Simulation summary

Calculations on electrons in Al₄C₂SSe (I4̄, tetragonal) with r²SCAN with spin–orbit coupling yield a thermoelectric power at room temperature and a carrier density of 1e+18 cm⁻³ of -353 uV/K, a thermoelectric power at room temperature and a carrier density of 1e+19 cm⁻³ of -169 uV/K and a thermoelectric power at room temperature and a carrier density of 1e+20 cm⁻³ of -61 uV/K.
With r²SCAN with spin–orbit coupling, we obtain for electrons in S₄SrY₂ (Pnma, orthorhombic) a thermoelectric power at room temperature and a carrier density of 1e+18 cm⁻³ of -436 uV/K, a thermoelectric power at room temperature and a carrier density of 1e+19 cm⁻³ of -243 uV/K, a thermoelectric power at room temperature and a carrier density of 1e+20 cm⁻³ of -87 uV/K and a thermoelectric power at room temperature and a carrier density of 1e+21 cm⁻³ of -22 uV/K.
With r²SCAN with spin–orbit coupling, we obtain for holes in potassium hexahydro-closo-hexaborate (K₂B₆H₆) (Fm3̄m, cubic) (remark: The holes are so heavy that they may hop rather than move in bands, which the calculation assumes) a thermoelectric power at room temperature and a carrier density of 1e+18 cm⁻³ of 814 uV/K, a thermoelectric power at room temperature and a carrier density of 1e+19 cm⁻³ of 615 uV/K, a thermoelectric power at room temperature and a carrier density of 1e+20 cm⁻³ of 417 uV/K and a thermoelectric power at room temperature and a carrier density of 1e+21 cm⁻³ of 219 uV/K.
With HSE06 with spin–orbit coupling, we obtain for electrons in CdMgTe₂ (I4̄2d, tetragonal) a thermoelectric power at room temperature and a carrier density of 1e+18 cm⁻³ of -257 uV/K, a thermoelectric power at room temperature and a carrier density of 1e+19 cm⁻³ of -96 uV/K and a thermoelectric power at room temperature and a carrier density of 1e+20 cm⁻³ of -25 uV/K.
With r²SCAN with spin–orbit coupling, we obtain for holes in monoclinic double perovskite NbO₆ScSr₂ a thermoelectric power at room temperature and a carrier density of 1e+18 cm⁻³ of 792 uV/K, a thermoelectric power at room temperature and a carrier density of 1e+19 cm⁻³ of 593 uV/K, a thermoelectric power at room temperature and a carrier density of 1e+20 cm⁻³ of 396 uV/K and a thermoelectric power at room temperature and a carrier density of 1e+21 cm⁻³ of 202 uV/K.
Calculations on electrons in Be₃Te₄Zn (P4̄3m, cubic) with HSE06 with spin–orbit coupling yield a thermoelectric power at room temperature and a carrier density of 1e+18 cm⁻³ of -501 uV/K, a thermoelectric power at room temperature and a carrier density of 1e+19 cm⁻³ of -316 uV/K, a thermoelectric power at room temperature and a carrier density of 1e+20 cm⁻³ of -158 uV/K and a thermoelectric power at room temperature and a carrier density of 1e+21 cm⁻³ of -42 uV/K.
With HSE06 with spin–orbit coupling, we obtain for holes in Ag₂CaTe₂ (P3̄m1, trigonal) a thermoelectric power at room temperature and a carrier density of 1e+18 cm⁻³ of 358 uV/K, a thermoelectric power at room temperature and a carrier density of 1e+19 cm⁻³ of 186 uV/K, a thermoelectric power at room temperature and a carrier density of 1e+20 cm⁻³ of 109 uV/K and a thermoelectric power at room temperature and a carrier density of 1e+21 cm⁻³ of 29 uV/K.
Calculations on holes in C₄N₅Rb (P2₁/c, monoclinic) with HSE06 with spin–orbit coupling (remark: The holes are so heavy that they may hop rather than move in bands, which the calculation assumes) yield a thermoelectric power at room temperature and a carrier density of 1e+18 cm⁻³ of 733 uV/K, a thermoelectric power at room temperature and a carrier density of 1e+19 cm⁻³ of 534 uV/K, a thermoelectric power at room temperature and a carrier density of 1e+20 cm⁻³ of 336 uV/K and a thermoelectric power at room temperature and a carrier density of 1e+21 cm⁻³ of 135 uV/K.
With HSE06 with spin–orbit coupling, we obtain for holes in SrZn2P2 (P-3m1) a thermoelectric power at room temperature and a carrier density of 1e+18 cm⁻³ of 442 uV/K, a thermoelectric power at room temperature and a carrier density of 1e+19 cm⁻³ of 254 uV/K, a thermoelectric power at room temperature and a carrier density of 1e+20 cm⁻³ of 101 uV/K and a thermoelectric power at room temperature and a carrier density of 1e+21 cm⁻³ of 34 uV/K.
Calculations on holes in C₁₂H₂₁N₂NaS (P1̄, triclinic) with HSE06 with spin–orbit coupling (remark: The holes are so heavy that they may hop rather than move in bands, which the calculation assumes) yield a thermoelectric power at room temperature and a carrier density of 1e+18 cm⁻³ of 684 uV/K, a thermoelectric power at room temperature and a carrier density of 1e+19 cm⁻³ of 485 uV/K, a thermoelectric power at room temperature and a carrier density of 1e+20 cm⁻³ of 285 uV/K and a thermoelectric power at room temperature and a carrier density of 1e+21 cm⁻³ of 63 uV/K.
Calculations on electrons in KOTl (C2/m, monoclinic) with HSE06 with spin–orbit coupling yield a thermoelectric power at room temperature and a carrier density of 1e+18 cm⁻³ of -440 uV/K, a thermoelectric power at room temperature and a carrier density of 1e+19 cm⁻³ of -247 uV/K, a thermoelectric power at room temperature and a carrier density of 1e+20 cm⁻³ of -88 uV/K and a thermoelectric power at room temperature and a carrier density of 1e+21 cm⁻³ of -19 uV/K.
Calculations on holes in Sn2IF3 (Cmcm) with HSE06 with spin–orbit coupling yield a thermoelectric power at room temperature and a carrier density of 1e+18 cm⁻³ of 457 uV/K, a thermoelectric power at room temperature and a carrier density of 1e+19 cm⁻³ of 264 uV/K, a thermoelectric power at room temperature and a carrier density of 1e+20 cm⁻³ of 105 uV/K and a thermoelectric power at room temperature and a carrier density of 1e+21 cm⁻³ of 77 uV/K.
Calculations on holes in Mg₃O₄Zn (Pmmm, orthorhombic) with HSE06 with spin–orbit coupling yield a thermoelectric power at room temperature and a carrier density of 1e+18 cm⁻³ of 630 uV/K, a thermoelectric power at room temperature and a carrier density of 1e+19 cm⁻³ of 432 uV/K, a thermoelectric power at room temperature and a carrier density of 1e+20 cm⁻³ of 241 uV/K and a thermoelectric power at room temperature and a carrier density of 1e+21 cm⁻³ of 91 uV/K.
Calculations on holes in Al₃Cs₂F₁₂Li (R3̄m, rhombohedral) with HSE06 with spin–orbit coupling (remark: The holes are so heavy that they may hop rather than move in bands, which the calculation assumes) yield a thermoelectric power at room temperature and a carrier density of 1e+18 cm⁻³ of 840 uV/K, a thermoelectric power at room temperature and a carrier density of 1e+19 cm⁻³ of 642 uV/K, a thermoelectric power at room temperature and a carrier density of 1e+20 cm⁻³ of 443 uV/K and a thermoelectric power at room temperature and a carrier density of 1e+21 cm⁻³ of 245 uV/K.
Calculations on holes in Ba2SrS3 (P-3m1) with r²SCAN with spin–orbit coupling yield a thermoelectric power at room temperature and a carrier density of 1e+18 cm⁻³ of 570 uV/K, a thermoelectric power at room temperature and a carrier density of 1e+19 cm⁻³ of 374 uV/K, a thermoelectric power at room temperature and a carrier density of 1e+20 cm⁻³ of 197 uV/K and a thermoelectric power at room temperature and a carrier density of 1e+21 cm⁻³ of 93 uV/K.
With HSE06 with spin–orbit coupling, we obtain for electrons in Cs₃O₅Re (Cmcm, orthorhombic) a thermoelectric power at room temperature and a carrier density of 1e+18 cm⁻³ of -619 uV/K, a thermoelectric power at room temperature and a carrier density of 1e+19 cm⁻³ of -422 uV/K, a thermoelectric power at room temperature and a carrier density of 1e+20 cm⁻³ of -233 uV/K and a thermoelectric power at room temperature and a carrier density of 1e+21 cm⁻³ of -70 uV/K.